Relaxed structures from a DFT study of these cases:
- the reaction AlCl3* + en(g) → AlCl3(en)* (en = ethylenediamine) at a top Al atom (originally bonded to 3 O) on bare α-Al2O3(0001)
- the reaction AlCl3(en)* + 3 H* (on O) → Al vacancy holding 3 H + AlCl3(en)(g) (en = ethylenediamine) at a top Al atom (originally bonded to 3 O) on bare α-Al2O3(0001)
- the reaction Al* + 3 HCl(g) + en(g) → Al vacancy holding 3 H + AlCl3(en)(g) (en = ethylenediamine) at a top Al atom (originally bonded to 3 O) on bare α-Al2O3(0001)
- the etch reaction 1/2 Al2O3(s) + 3 HCl(g) + en(g) → AlCl3(en)(g) + 1.5 H2O(g) (en = ethylenediamine) of bulk Al2O3 (R-3c)
- a top Al atom (originally bonded to 3 O) carrying 3 Cl (the surface has 3 H on its O atoms) on bare α-Al2O3(0001)
- a top Al atom (originally bonded to 3 O) carrying 3 Cl and 1 en (the surface has 3 H on its O atoms; en = ethylenediamine) on bare α-Al2O3(0001)

They can include metastable forms and reference structures, such as a clean host or a free molecule. Learned potentials proposed many of the starting structures, and made any amorphous part.

A slab (Al56C2Cl3H11N2O84), relaxed in r2SCAN+rVV10 with the first 35 atoms held:
158
Lattice="12.5758 0 0 -6.2879 10.891 0 0 0 27.5" pbc="T T F"
Al 0.001 0 6
Al 8.085 1.556 6
Al 3.594 3.112 6
Al -0.897 4.668 6
Al 7.187 6.224 6
Al 2.696 7.78 6
Al -1.796 9.335 6
O 11.002 0.59 6.137
O 1.299 1.069 6.137
O 3.871 1.453 6.137
O 6.511 2.146 6.137
O 9.383 2.625 6.137
O -0.621 3.009 6.137
O 2.019 3.702 6.137
O 4.892 4.181 6.137
O 7.464 4.565 6.137
O -2.472 5.258 6.137
O 0.401 5.737 6.137
O 2.972 6.121 6.137
O 5.612 6.814 6.137
O -4.091 7.293 6.137
O -1.519 7.677 6.137
O 1.121 8.369 6.137
O 3.994 8.848 6.137
O 6.565 9.233 6.137
O -3.37 9.925 6.137
O -0.498 10.404 6.137
O 2.074 10.789 6.137
Al 5.391 1.038 7.002
Al 0.899 2.594 7.002
Al 8.984 4.149 7.002
Al 4.492 5.705 7.002
Al 0.001 7.261 7.002
Al -4.491 8.817 7.002
Al 3.594 10.373 7.002
Al 2.696 0.517 7.283
Al 10.779 2.077 7.29
Al 6.294 3.623 7.281
Al 1.789 5.185 7.28
Al -2.691 6.74 7.286
Al 5.394 8.305 7.282
Al 0.897 9.859 7.287
O 4.275 0.063 8.276
O 6.792 0.567 8.281
O 9.59 0.929 8.286
O -0.221 1.617 8.282
O 2.288 2.111 8.263
O 5.099 2.511 8.282
O 7.869 3.184 8.28
O 10.382 3.672 8.278
O 0.61 4.051 8.28
O 3.385 4.729 8.269
O 5.896 5.24 8.278
O 8.706 5.604 8.282
O -1.099 6.284 8.282
O 1.424 6.78 8.304
O 4.196 7.16 8.284
O 6.96 7.826 8.299
O -3.088 8.334 8.284
O -0.278 8.704 8.28
O 2.476 9.401 8.285
O 4.996 9.892 8.286
O -4.784 10.255 8.278
Al 0.003 0 9.182
Al 8.082 1.57 9.188
Al 3.563 3.092 9.155
Al -0.903 4.66 9.18
Al 7.216 6.203 9.184
Al 2.698 7.811 9.198
Al -1.786 9.339 9.173
Al 4.491 5.704 9.466
Al 5.4 1.044 9.615
Al 0.885 2.591 9.614
Al 8.993 4.139 9.631
Al 0.013 7.252 9.581
Al -4.496 8.813 9.578
Al 3.584 10.388 9.592
O 3.874 1.695 10.429
O 2.202 3.6 10.436
O -0.679 10.289 10.448
O 8.366 0.105 10.504
O 11.176 0.476 10.487
O 1.109 0.956 10.454
O 6.7 2.058 10.461
O 9.199 2.512 10.47
O -0.634 3.228 10.464
O 4.713 4.18 10.52
O 7.477 4.797 10.476
O -2.276 5.143 10.474
O 0.227 5.645 10.508
O 3.059 6.279 10.543
O 5.703 6.663 10.544
O 8.284 7.189 10.485
O -1.493 7.868 10.482
O 1.305 8.233 10.507
O 3.797 8.77 10.483
O 6.581 9.423 10.503
O -3.207 9.799 10.477
Al 10.774 2.074 11.446
Al -2.672 6.718 11.438
Al 2.706 0.543 11.464
Al 6.319 3.622 11.488
Al 1.762 5.127 11.502
Al 5.383 8.331 11.526
Al 0.873 9.905 11.512
Al 3.594 3.088 11.733
Al 0.011 0.051 11.776
Al 8.077 1.583 11.789
Al -0.914 4.64 11.781
Al 7.198 6.188 11.797
Al 2.682 7.804 11.808
Al -1.792 9.357 11.754
Al 4.483 5.731 12.015
O 6.908 0.5 12.638
O 9.609 1.156 12.64
O -0.384 1.575 12.631
O 2.468 2.017 12.567
O 5.122 2.68 12.581
O 7.684 3.113 12.644
O 10.484 3.548 12.595
O 3.221 4.647 12.579
O 6.012 5.116 12.593
O 8.739 5.755 12.599
O -1.304 6.177 12.64
O 1.572 6.653 12.648
O 4.218 7.351 12.595
O 6.809 7.739 12.636
O -2.915 8.21 12.606
O -0.28 8.927 12.625
O 5.175 9.813 12.643
O -4.761 10.504 12.625
O -2.179 10.887 12.558
H 8.431 3.73 12.696
O 0.612 4.191 12.652
Al -0.009 7.261 12.673
Al -4.484 8.843 12.656
O 2.283 9.328 12.658
Al 3.592 10.39 12.767
Al 5.339 1.054 13.114
Al 0.943 2.557 13.126
H 10.614 3.234 13.491
H 8.969 5.995 13.497
H 5.479 4.216 14.154
H 2.734 5.003 14.186
H 3.638 6.94 14.848
H 5.828 6.259 14.948
N 5.286 4.228 15.175
N 2.84 5.022 15.225
Cl 4.729 1.264 15.339
Cl 1.439 2.404 15.369
H 6.096 3.778 15.592
H 1.917 5.166 15.621
C 5.215 5.649 15.613
C 3.748 6.143 15.583
Al 3.632 3.293 15.715
H 5.605 5.706 16.627
H 3.462 6.51 16.568
Cl 3.694 3.372 17.841

A slab (Al56C2Cl3H11N2O84), relaxed in r2SCAN+rVV10 with the first 35 atoms held:
158
Lattice="12.5758 0 0 -6.2879 10.891 0 0 0 27.5" pbc="T T F"
Al 0.001 0 6
Al 8.085 1.556 6
Al 3.594 3.112 6
Al -0.897 4.668 6
Al 7.187 6.224 6
Al 2.696 7.78 6
Al -1.796 9.335 6
O 11.002 0.59 6.137
O 1.299 1.069 6.137
O 3.871 1.453 6.137
O 6.511 2.146 6.137
O 9.383 2.625 6.137
O -0.621 3.009 6.137
O 2.019 3.702 6.137
O 4.892 4.181 6.137
O 7.464 4.565 6.137
O -2.472 5.258 6.137
O 0.401 5.737 6.137
O 2.972 6.121 6.137
O 5.612 6.814 6.137
O -4.091 7.293 6.137
O -1.519 7.677 6.137
O 1.121 8.369 6.137
O 3.994 8.848 6.137
O 6.565 9.233 6.137
O -3.37 9.925 6.137
O -0.498 10.404 6.137
O 2.074 10.789 6.137
Al 5.391 1.038 7.002
Al 0.899 2.594 7.002
Al 8.984 4.149 7.002
Al 4.492 5.705 7.002
Al 0.001 7.261 7.002
Al -4.491 8.817 7.002
Al 3.594 10.373 7.002
Al 2.695 0.517 7.283
Al 10.78 2.076 7.289
Al 6.294 3.624 7.28
Al 1.79 5.185 7.28
Al -2.692 6.741 7.287
Al 5.395 8.304 7.283
Al 0.897 9.859 7.286
O 4.278 0.064 8.273
O 6.794 0.567 8.279
O 9.591 0.931 8.286
O -0.222 1.617 8.285
O 2.288 2.111 8.264
O 5.099 2.511 8.281
O 7.87 3.184 8.277
O 10.383 3.672 8.281
O 0.608 4.049 8.281
O 3.385 4.729 8.269
O 5.897 5.241 8.278
O 8.706 5.603 8.285
O -1.1 6.283 8.283
O 1.424 6.78 8.303
O 4.197 7.16 8.284
O 6.96 7.826 8.301
O -3.089 8.333 8.283
O -0.278 8.704 8.278
O 2.477 9.401 8.285
O 4.994 9.893 8.284
O -4.784 10.256 8.276
Al 8.082 1.572 9.179
Al 3.563 3.092 9.155
Al -0.903 4.663 9.178
Al 7.216 6.206 9.193
Al 2.698 7.81 9.198
Al -1.789 9.339 9.17
Al -6.283 10.887 9.182
Al 4.493 5.704 9.466
Al 5.399 1.042 9.611
Al 0.885 2.59 9.614
Al 8.995 4.146 9.629
Al 0.012 7.253 9.584
Al -4.495 8.813 9.59
Al 3.586 10.384 9.589
O 3.876 1.696 10.427
O 2.202 3.6 10.437
O -0.672 10.29 10.445
O 8.366 0.101 10.501
O 11.172 0.479 10.488
O 1.107 0.958 10.46
O 6.701 2.052 10.455
O 9.196 2.516 10.474
O -0.639 3.227 10.472
O 4.715 4.178 10.519
O 7.476 4.786 10.476
O -2.277 5.143 10.488
O 0.231 5.639 10.5
O 3.06 6.279 10.542
O 5.705 6.657 10.546
O 8.285 7.186 10.492
O -1.492 7.873 10.478
O 1.309 8.232 10.505
O 3.8 8.769 10.483
O 6.573 9.432 10.493
O -3.198 9.813 10.46
Al 10.767 2.072 11.434
Al 2.706 0.537 11.461
Al 6.325 3.619 11.479
Al 1.767 5.128 11.5
Al -2.668 6.747 11.462
Al 5.394 8.33 11.525
Al 0.875 9.89 11.506
Al 3.598 3.085 11.732
Al -1.786 9.372 11.744
Al 0.012 0.05 11.777
Al 8.063 1.551 11.772
Al -0.903 4.649 11.768
Al 7.219 6.176 11.814
Al 2.691 7.8 11.807
Al 4.496 5.728 12.013
O 4.111 0.005 12.554
O 6.905 0.483 12.635
O 9.606 1.16 12.632
O -0.394 1.588 12.631
O 2.47 2.014 12.564
O 5.131 2.678 12.577
O 7.682 3.08 12.648
O 10.453 3.583 12.628
O 0.61 4.19 12.65
O 3.227 4.646 12.576
O 6.023 5.106 12.594
O -1.29 6.177 12.635
O 1.575 6.653 12.648
O 4.226 7.348 12.594
O 6.812 7.743 12.627
O -2.898 8.25 12.599
O -0.276 8.927 12.622
O 5.177 9.815 12.645
O -4.762 10.494 12.628
H 8.517 3.562 12.657
O 8.75 5.875 12.652
Al -0.004 7.265 12.703
Al -4.475 8.833 12.746
O 2.288 9.325 12.656
Al 3.594 10.392 12.761
Al 5.344 1.054 13.114
Al 0.948 2.557 13.125
H 9.178 5.146 13.098
H 10.672 3.213 13.487
H 5.504 4.218 14.156
H 2.762 5.015 14.185
H 5.846 6.261 14.927
H 3.657 6.958 14.871
N 5.309 4.234 15.176
N 2.864 5.033 15.224
Cl 4.737 1.269 15.338
Cl 1.449 2.418 15.366
H 6.118 3.786 15.597
H 1.941 5.177 15.616
C 5.241 5.658 15.605
C 3.774 6.15 15.593
Al 3.653 3.304 15.715
H 5.646 5.725 16.613
H 3.493 6.499 16.584
Cl 3.707 3.378 17.841

A slab (Al56C2Cl3H11N2O84), relaxed in r2SCAN+rVV10 with the first 35 atoms held:
158
Lattice="12.5758 0 0 -6.2879 10.891 0 0 0 27.5" pbc="T T F"
Al 0.001 0 6
Al 8.085 1.556 6
Al 3.594 3.112 6
Al -0.897 4.668 6
Al 7.187 6.224 6
Al 2.696 7.78 6
Al -1.796 9.335 6
O 11.002 0.59 6.137
O 1.299 1.069 6.137
O 3.871 1.453 6.137
O 6.511 2.146 6.137
O 9.383 2.625 6.137
O -0.621 3.009 6.137
O 2.019 3.702 6.137
O 4.892 4.181 6.137
O 7.464 4.565 6.137
O -2.472 5.258 6.137
O 0.401 5.737 6.137
O 2.972 6.121 6.137
O 5.612 6.814 6.137
O -4.091 7.293 6.137
O -1.519 7.677 6.137
O 1.121 8.369 6.137
O 3.994 8.848 6.137
O 6.565 9.233 6.137
O -3.37 9.925 6.137
O -0.498 10.404 6.137
O 2.074 10.789 6.137
Al 5.391 1.038 7.002
Al 0.899 2.594 7.002
Al 8.984 4.149 7.002
Al 4.492 5.705 7.002
Al 0.001 7.261 7.002
Al -4.491 8.817 7.002
Al 3.594 10.373 7.002
Al 2.699 0.521 7.283
Al 10.778 2.077 7.283
Al 6.288 3.629 7.286
Al 1.8 5.186 7.284
Al -2.694 6.74 7.282
Al 5.388 8.297 7.282
Al 0.899 9.855 7.283
O 4.271 0.06 8.283
O 6.794 0.559 8.282
O 9.596 0.929 8.277
O -0.215 1.619 8.283
O 2.296 2.118 8.281
O 5.103 2.484 8.276
O 7.872 3.181 8.28
O 10.386 3.673 8.281
O 0.609 4.048 8.284
O 3.374 4.725 8.287
O 5.889 5.226 8.279
O 8.696 5.609 8.289
O -1.111 6.287 8.279
O 1.4 6.784 8.278
O 4.204 7.157 8.278
O 6.976 7.846 8.277
O -3.086 8.344 8.282
O -0.284 8.71 8.274
O 2.481 9.393 8.28
O 5.003 9.894 8.287
O -4.781 10.271 8.288
Al 0.002 0.007 9.184
Al 8.086 1.562 9.17
Al 3.599 3.103 9.179
Al -0.902 4.673 9.174
Al 7.174 6.222 9.169
Al 2.698 7.772 9.174
Al -1.782 9.339 9.174
Al 5.396 1.04 9.61
Al 0.898 2.602 9.568
Al 8.979 4.151 9.618
Al 4.485 5.699 9.609
Al 0.009 7.261 9.573
Al -4.487 8.815 9.551
Al 3.587 10.366 9.572
O 8.38 0.103 10.478
O 11.177 0.465 10.475
O 1.109 0.997 10.492
O 3.879 1.67 10.472
O 6.699 2.054 10.464
O 9.197 2.518 10.459
O -0.613 3.216 10.478
O 2.171 3.581 10.499
O 4.708 4.061 10.466
O 7.469 4.792 10.481
O -2.283 5.142 10.47
O 0.213 5.657 10.494
O 2.965 6.335 10.46
O 5.793 6.707 10.455
O 8.301 7.216 10.488
O -1.498 7.876 10.474
O 1.284 8.255 10.487
O 3.808 8.761 10.475
O 6.607 9.423 10.513
O -3.219 9.796 10.497
O -0.687 10.291 10.455
Al 10.756 2.068 11.425
Al 6.288 3.638 11.449
Al -2.684 6.726 11.426
Al 2.722 0.536 11.49
Al 1.811 5.188 11.486
Al 5.376 8.274 11.483
Al 0.888 9.878 11.476
Al 7.15 6.191 11.747
Al 2.694 7.775 11.748
Al -0.002 0.014 11.78
Al 8.086 1.584 11.752
Al 3.635 3.116 11.77
Al -0.931 4.68 11.762
Al -1.791 9.339 11.762
Al -4.502 8.826 12.483
O 6.953 0.481 12.588
O 9.607 1.148 12.618
O -0.413 1.554 12.617
O 2.505 2.013 12.634
Al 0.923 2.599 12.611
O 7.698 3.122 12.634
O 10.493 3.551 12.583
H 8.453 3.737 12.631
O 0.596 4.259 12.63
O 3.212 4.644 12.603
O 6.004 5.111 12.602
O 8.709 5.759 12.583
O -1.316 6.198 12.635
O 1.583 6.67 12.644
O 4.209 7.362 12.598
O 6.789 7.72 12.633
O -2.926 8.203 12.601
O -0.277 8.929 12.629
O 2.286 9.302 12.619
O 5.166 9.782 12.622
O -4.762 10.494 12.614
O -2.178 10.866 12.593
O 5.149 2.667 12.674
Al 0 7.263 12.683
Al 3.585 10.373 12.7
Al 5.391 0.995 13.05
Al 4.46 5.734 13.048
H 8.957 6.092 13.447
H 10.678 3.239 13.47
H 5.751 3.712 14.231
H 7.175 3.285 14.644
H 7.14 5.559 14.587
N 4.319 5.771 15.022
N 6.339 3.698 15.088
H 3.684 6.55 15.185
H 3.794 4.938 15.304
Cl 5.505 0.616 15.381
C 6.693 5.097 15.464
C 5.496 5.914 15.924
H 5.794 6.963 15.924
H 7.422 5.059 16.275
Al 5.59 2.534 16.418
Cl 3.607 3.152 16.848
H 5.197 5.641 16.939
Cl 6.915 2.507 18.045

A slab (Al56C2Cl3H11N2O84), relaxed in r2SCAN+rVV10 with the first 35 atoms held:
158
Lattice="12.5758 0 0 -6.2879 10.891 0 0 0 27.5" pbc="T T F"
Al 0.001 0 6
Al 8.085 1.556 6
Al 3.594 3.112 6
Al -0.897 4.668 6
Al 7.187 6.224 6
Al 2.696 7.78 6
Al -1.796 9.335 6
O 11.002 0.59 6.137
O 1.299 1.069 6.137
O 3.871 1.453 6.137
O 6.511 2.146 6.137
O 9.383 2.625 6.137
O -0.621 3.009 6.137
O 2.019 3.702 6.137
O 4.892 4.181 6.137
O 7.464 4.565 6.137
O -2.472 5.258 6.137
O 0.401 5.737 6.137
O 2.972 6.121 6.137
O 5.612 6.814 6.137
O -4.091 7.293 6.137
O -1.519 7.677 6.137
O 1.121 8.369 6.137
O 3.994 8.848 6.137
O 6.565 9.233 6.137
O -3.37 9.925 6.137
O -0.498 10.404 6.137
O 2.074 10.789 6.137
Al 5.391 1.038 7.002
Al 0.899 2.594 7.002
Al 8.984 4.149 7.002
Al 4.492 5.705 7.002
Al 0.001 7.261 7.002
Al -4.491 8.817 7.002
Al 3.594 10.373 7.002
Al 2.699 0.519 7.283
Al 10.778 2.077 7.281
Al 6.288 3.63 7.285
Al 1.801 5.187 7.284
Al -2.695 6.743 7.284
Al 5.389 8.296 7.282
Al 0.898 9.855 7.281
O 4.275 0.063 8.277
O 6.796 0.559 8.278
O 9.596 0.931 8.276
O -0.215 1.617 8.288
O 2.295 2.119 8.284
O 5.105 2.485 8.275
O 7.874 3.18 8.276
O 10.389 3.673 8.286
O 0.606 4.046 8.285
O 3.372 4.722 8.289
O 5.891 5.226 8.279
O 8.698 5.606 8.289
O -1.114 6.288 8.279
O 1.399 6.783 8.276
O 4.205 7.156 8.278
O 6.976 7.847 8.28
O -3.088 8.343 8.282
O -0.285 8.709 8.274
O 2.481 9.392 8.279
O 4.998 9.894 8.281
O -4.78 10.276 8.288
Al 8.085 1.563 9.16
Al 3.603 3.1 9.181
Al -0.903 4.679 9.173
Al 7.18 6.226 9.172
Al 2.697 7.769 9.172
Al -1.789 9.341 9.17
Al 6.286 10.886 9.181
Al 5.396 1.037 9.605
Al 0.897 2.6 9.558
Al 8.982 4.156 9.616
Al 4.49 5.7 9.609
Al 0.005 7.264 9.576
Al -4.485 8.817 9.578
Al 3.587 10.362 9.568
O -0.679 10.292 10.45
O 8.38 0.097 10.473
O 11.17 0.466 10.472
O 1.109 1.01 10.511
O 3.884 1.672 10.469
O 6.701 2.047 10.457
O 9.195 2.52 10.463
O -0.615 3.214 10.49
O 2.159 3.574 10.512
O 4.708 4.059 10.466
O 7.468 4.777 10.476
O -2.286 5.143 10.487
O 0.216 5.654 10.485
O 2.967 6.333 10.46
O 5.801 6.703 10.46
O 8.304 7.204 10.49
O -1.5 7.881 10.475
O 1.289 8.252 10.484
O 3.811 8.76 10.473
O 6.588 9.442 10.491
O -3.2 9.818 10.474
Al 10.749 2.061 11.414
Al 6.295 3.634 11.439
Al 2.73 0.528 11.488
Al 1.815 5.191 11.49
Al -2.687 6.76 11.459
Al 5.392 8.275 11.473
Al 0.889 9.863 11.47
Al 8.072 1.546 11.733
Al -0.918 4.693 11.749
Al 2.704 7.772 11.747
Al -1.784 9.357 11.748
Al -0.002 0.008 11.777
Al 3.643 3.111 11.777
Al 7.176 6.178 11.753
Al 0.928 2.596 12.514
O 6.95 0.458 12.583
O 9.602 1.148 12.61
O -0.425 1.565 12.605
O 2.508 2.007 12.63
O 7.695 3.078 12.637
H 8.547 3.535 12.596
O 10.456 3.59 12.614
O 0.593 4.255 12.623
O 3.222 4.646 12.602
O 6.023 5.1 12.602
O 8.715 5.872 12.642
O -1.304 6.201 12.632
O 1.587 6.673 12.644
O 4.221 7.36 12.589
O 6.795 7.719 12.634
O -2.905 8.248 12.607
O -0.273 8.929 12.625
O 2.293 9.299 12.617
O 5.172 9.781 12.627
O -4.765 10.485 12.623
O -2.173 10.874 12.597
O 5.163 2.666 12.67
Al 0.005 7.267 12.709
Al -4.491 8.817 12.684
Al 3.59 10.372 12.695
H 9.165 5.089 12.965
Al 4.479 5.733 13.04
Al 5.4 0.997 13.055
H -1.849 3.233 13.465
H 5.83 3.753 14.214
H 7.198 5.596 14.618
H 7.217 3.295 14.731
N 4.343 5.805 15.011
N 6.365 3.733 15.104
H 3.722 6.6 15.151
H 3.798 4.988 15.301
Cl 5.554 0.645 15.386
C 6.719 5.134 15.481
C 5.511 5.944 15.925
H 5.806 6.994 15.939
H 7.429 5.094 16.309
Al 5.539 2.58 16.4
Cl 3.526 3.158 16.717
H 5.201 5.663 16.935
Cl 6.772 2.583 18.099

A slab (Al56C2Cl3H11N2O84), relaxed in r2SCAN+rVV10 with the first 35 atoms held:
158
Lattice="12.5758 0 0 -6.2879 10.891 0 0 0 27.5" pbc="T T F"
Al 0.001 0 6
Al 8.085 1.556 6
Al 3.594 3.112 6
Al -0.897 4.668 6
Al 7.187 6.224 6
Al 2.696 7.78 6
Al -1.796 9.335 6
O 11.002 0.59 6.137
O 1.299 1.069 6.137
O 3.871 1.453 6.137
O 6.511 2.146 6.137
O 9.383 2.625 6.137
O -0.621 3.009 6.137
O 2.019 3.702 6.137
O 4.892 4.181 6.137
O 7.464 4.565 6.137
O -2.472 5.258 6.137
O 0.401 5.737 6.137
O 2.972 6.121 6.137
O 5.612 6.814 6.137
O -4.091 7.293 6.137
O -1.519 7.677 6.137
O 1.121 8.369 6.137
O 3.994 8.848 6.137
O 6.565 9.233 6.137
O -3.37 9.925 6.137
O -0.498 10.404 6.137
O 2.074 10.789 6.137
Al 5.391 1.038 7.002
Al 0.899 2.594 7.002
Al 8.984 4.149 7.002
Al 4.492 5.705 7.002
Al 0.001 7.261 7.002
Al -4.491 8.817 7.002
Al 3.594 10.373 7.002
Al 2.698 0.513 7.283
Al 10.774 2.075 7.28
Al 6.289 3.63 7.286
Al 1.803 5.191 7.285
Al -2.694 6.744 7.282
Al 5.387 8.296 7.283
Al 0.898 9.855 7.286
O 4.27 0.072 8.285
O 6.793 0.563 8.281
O 9.594 0.93 8.274
O -0.211 1.611 8.282
O 2.306 2.115 8.292
O 5.1 2.486 8.285
O 7.88 3.177 8.272
O 10.409 3.668 8.297
O 0.61 4.041 8.28
O 3.372 4.712 8.311
O 5.885 5.224 8.283
O 8.712 5.608 8.272
O -1.11 6.29 8.275
O 1.4 6.782 8.275
O 4.197 7.152 8.276
O 6.973 7.854 8.272
O -3.09 8.35 8.275
O -0.288 8.711 8.273
O 2.474 9.394 8.282
O 4.987 9.89 8.277
O -4.79 10.287 8.295
Al 8.09 1.563 9.169
Al 3.61 3.092 9.21
Al -0.886 4.698 9.186
Al 7.194 6.24 9.159
Al 2.69 7.769 9.179
Al -1.793 9.339 9.168
Al 6.256 10.873 9.19
Al 0.902 2.591 9.484
Al 5.399 1.027 9.618
Al 9.016 4.151 9.609
Al 4.485 5.71 9.614
Al 0 7.268 9.586
Al -4.492 8.825 9.588
Al 3.568 10.361 9.584
O 7.493 4.815 10.4
O 5.8 6.712 10.444
O -0.684 10.284 10.447
O 8.354 0.112 10.479
O 11.153 0.462 10.468
O 1.107 1.051 10.538
O 3.921 1.682 10.543
O 6.677 2.071 10.457
O 9.187 2.516 10.463
O -0.546 3.169 10.529
O 2.129 3.541 10.533
O 4.706 4.028 10.507
O -2.254 5.126 10.478
O 0.219 5.648 10.473
O 2.961 6.321 10.465
O 8.304 7.213 10.474
O -1.513 7.878 10.474
O 1.284 8.254 10.487
O 3.798 8.749 10.472
O 6.571 9.459 10.486
O -3.206 9.825 10.466
Al 6.368 3.725 11.291
Al 2.721 0.502 11.507
Al 10.718 2.051 11.468
Al 1.81 5.195 11.514
Al -2.695 6.729 11.474
Al 5.376 8.271 11.476
Al 0.875 9.876 11.474
Al -1.803 9.334 11.737
Al 8.046 1.578 11.764
Al -0.91 4.702 11.791
Al 7.177 6.201 11.753
Al 2.698 7.773 11.759
Al 6.256 10.88 11.804
Al 3.65 3.075 11.864
Al 0.854 2.591 12.071
O 7.606 3.134 12.509
O 6.008 5.073 12.517
O 6.905 0.481 12.595
O 9.561 1.145 12.642
O -0.434 1.548 12.584
O 2.409 1.994 12.588
O 10.489 3.576 12.584
O 0.622 4.228 12.598
O 3.232 4.637 12.612
O 8.71 5.8 12.584
O -1.292 6.216 12.639
O 1.578 6.675 12.648
O 4.215 7.341 12.589
O 6.78 7.723 12.625
O -2.923 8.221 12.609
O -0.29 8.941 12.632
O 2.273 9.305 12.619
O 5.136 9.768 12.637
O -4.781 10.456 12.629
O -2.197 10.848 12.586
H 8.934 4.867 12.713
Al 0.006 7.284 12.759
Al -4.499 8.796 12.759
Al 3.565 10.375 12.77
Al 4.504 5.725 13.057
O 4.943 2.599 13.222
Al 5.374 0.857 13.253
H 7.445 3.28 13.452
H 10.679 3.281 13.478
H 2.594 2.24 14.273
H 2.465 3.78 14.715
N 2.86 2.894 15.039
Al 4.855 3.067 15.029
Cl 4.555 5.488 15.274
Cl 5.097 0.594 15.451
Cl 7.021 3.301 15.506
C 2.311 2.512 16.348
H 1.243 2.724 16.418
H 2.453 1.436 16.467
N 4.526 3.115 17.1
C 3.089 3.27 17.413
H 2.857 4.334 17.356
H 4.896 2.248 17.478
H 5.084 3.867 17.491
H 2.844 2.917 18.416

A slab (Al56C2Cl3H11N2O84), relaxed in r2SCAN+rVV10 with the first 35 atoms held:
158
Lattice="12.5758 0 0 -6.2879 10.891 0 0 0 27.5" pbc="T T F"
Al 0.001 0 6
Al 8.085 1.556 6
Al 3.594 3.112 6
Al -0.897 4.668 6
Al 7.187 6.224 6
Al 2.696 7.78 6
Al -1.796 9.335 6
O 11.002 0.59 6.137
O 1.299 1.069 6.137
O 3.871 1.453 6.137
O 6.511 2.146 6.137
O 9.383 2.625 6.137
O -0.621 3.009 6.137
O 2.019 3.702 6.137
O 4.892 4.181 6.137
O 7.464 4.565 6.137
O -2.472 5.258 6.137
O 0.401 5.737 6.137
O 2.972 6.121 6.137
O 5.612 6.814 6.137
O -4.091 7.293 6.137
O -1.519 7.677 6.137
O 1.121 8.369 6.137
O 3.994 8.848 6.137
O 6.565 9.233 6.137
O -3.37 9.925 6.137
O -0.498 10.404 6.137
O 2.074 10.789 6.137
Al 5.391 1.038 7.002
Al 0.899 2.594 7.002
Al 8.984 4.149 7.002
Al 4.492 5.705 7.002
Al 0.001 7.261 7.002
Al -4.491 8.817 7.002
Al 3.594 10.373 7.002
Al 2.7 0.522 7.288
Al 10.777 2.076 7.283
Al 6.288 3.629 7.285
Al 1.798 5.187 7.281
Al -2.694 6.737 7.286
Al 5.385 8.3 7.281
Al 0.9 9.854 7.282
O 4.269 0.047 8.309
O 6.782 0.555 8.279
O 9.61 0.936 8.26
O -0.209 1.618 8.281
O 2.297 2.116 8.278
O 5.097 2.484 8.273
O 7.873 3.189 8.276
O 10.389 3.681 8.286
O 0.605 4.041 8.276
O 3.366 4.718 8.282
O 5.884 5.224 8.275
O 8.69 5.624 8.3
O -1.123 6.298 8.286
O 1.4 6.78 8.268
O 4.205 7.149 8.262
O 6.977 7.843 8.29
O -3.086 8.346 8.299
O -0.295 8.71 8.28
O 2.49 9.395 8.261
O 5.021 9.892 8.293
O -4.781 10.274 8.305
Al 2.7 7.778 9.147
Al 0 0.025 9.221
Al 8.097 1.568 9.154
Al 3.598 3.097 9.179
Al -0.9 4.678 9.178
Al 7.155 6.209 9.184
Al -1.777 9.322 9.201
Al 0.886 2.597 9.543
Al -4.493 8.822 9.51
Al 5.394 1.047 9.612
Al 8.982 4.156 9.636
Al 4.473 5.702 9.583
Al 0.005 7.247 9.603
Al 3.622 10.359 9.592
O 8.392 0.14 10.385
O 6.7 2.054 10.442
O 0.196 5.621 10.445
O 2.958 6.322 10.449
O 1.278 8.281 10.422
O 3.815 8.722 10.435
O 11.203 0.453 10.47
O 1.106 1.027 10.523
O 3.869 1.653 10.464
O 9.208 2.517 10.457
O -0.606 3.19 10.501
O 2.141 3.566 10.512
O 4.686 4.085 10.463
O 7.466 4.819 10.48
O -2.289 5.154 10.484
O 5.768 6.697 10.47
O -0.68 10.257 10.504
O 8.313 7.286 10.552
O -1.467 7.905 10.55
O 6.628 9.41 10.562
O -3.249 9.772 10.559
Al 0.993 9.928 11.294
Al 2.708 0.529 11.539
Al 10.738 2.024 11.46
Al 6.293 3.637 11.468
Al 1.756 5.2 11.466
Al -2.655 6.727 11.493
Al 5.328 8.294 11.537
Al 8.101 1.581 11.744
Al 2.656 7.779 11.701
Al 3.606 3.106 11.765
Al -0.95 4.676 11.766
Al 7.143 6.204 11.784
Al -1.739 9.32 11.842
Al 6.223 10.88 11.874
Al -4.514 8.81 12.145
Al 0.9 2.596 12.387
O 6.937 0.423 12.502
O 1.532 6.686 12.539
O 2.244 9.317 12.46
O 9.585 1.085 12.611
O -0.43 1.554 12.64
O 2.482 2.007 12.628
O 5.129 2.703 12.578
O 7.666 3.087 12.604
O 10.479 3.535 12.588
O 0.58 4.258 12.61
O 3.162 4.635 12.606
O 6.026 5.116 12.634
O 8.705 5.769 12.588
O -1.304 6.197 12.646
O 4.15 7.358 12.631
O 6.769 7.755 12.602
O -2.94 8.227 12.643
O -4.771 10.453 12.615
O -2.135 10.869 12.641
H 8.405 3.704 12.722
O 5.039 9.794 12.669
Al 4.451 5.703 12.772
Al 5.428 1.09 12.996
O -0.319 8.88 13.104
Al 3.453 10.338 13.113
Al 0.028 7.12 13.172
H 10.689 3.241 13.476
H 8.84 6.019 13.503
H -2.467 8.547 14.42
Al -0.115 9.479 14.845
H -2.57 10.086 14.847
N -2.108 9.217 15.123
Cl 5.733 0.936 15.205
Cl 2.268 10.006 15.209
Cl 0.239 7.08 15.391
C -2.437 8.845 16.507
H -2.251 7.776 16.62
H -3.486 9.037 16.742
N -0.138 9.553 16.939
H 0.407 10.353 17.244
H 0.325 8.724 17.299
C -1.534 9.641 17.438
H -1.817 10.693 17.419
H -1.614 9.282 18.466
